WMo₂Re [Fm3̄m, cubic], (221) face by DFT-r2SCAN -> surface formation energy 3.33 J/m2